DFT results

Formula; Space group; Method; D(EF) with spin-orbit interaction [per eV per atom]
Cr2Sb3; C2/m; r2SCAN; 0.35
MgNi2Sn; P6_3/mmc; r2SCAN; 0.46
Mg4Pt5Sn6; R3m; r2SCAN; 0.39
GdAgSn; P6_3mc; r2SCAN; 0.12